Simulation summary

Formula & Symmetry & Case & Method & Root-mean-square displacement of Mg along one axis at 0 K by r2SCAN+U [Å] & Root-mean-square displacement of Mg along one axis at 298 K by r2SCAN+U [Å] \\
\hline
Mg$_{3}$Fe$_{2}$O$_{7}$ & Cmc2$_{1}$, #36 & element: Mg & harmonic phonons (r2SCAN+U, with PBEsol+U's Born charges) & 0.0527 & 0.082 \\